Co2Ni, (001)-oriented slab, about 10 Å thick ({100} on the underlying cubic axes), with Ru for the outermost Co; HSE06 (remark: doubtful); density of states N(E) averaged over approximately EF ± 0.2 eV 0.228 states/eV per atom; near-EF spin polarization -27.23 %